Simulation summary

## defect complex of N_O and H near the interface of amorphous SiO2 on amorphous InGaZnO4, depth in a-InGaZnO4 = 6.3 Å, relative to interface 2
HISS results
remark: one site in one model; shallow levels aren't counted; the passivant doesn't stay bonded at the defect; includes a wider rearrangement of the stack; a more oxidized form may be more stable
q(EF = E_VBM), a-InGaZnO4: 6 e
stable charge state with the Fermi level at the conduction band minimum of a-InGaZnO4: 0.00 e

## Al on Ga's site near the interface of amorphous HfO2 on amorphous InGaZnO4, 2.9 Å into the amorphous InGaZnO4 from interface 1
TASK results
remark: one site in one model; shallow levels aren't counted
q(EF = E_VBM), a-InGaZnO4: 1 e
stable charge state with the Fermi level at the conduction band minimum of a-InGaZnO4: 0.00 e

## Ga-site Al near the a-Al2O3/a-InGaZnO4 interface, d = 2.2 Å from interface 1 into a-InGaZnO4, local coordination 5 × O
HISS results
remark: one site in one model; shallow levels aren't counted; includes a wider rearrangement of the stack
q(EF = E_VBM), a-InGaZnO4: 2 e
stable charge state with the Fermi level at the conduction band minimum of a-InGaZnO4: 0.00 e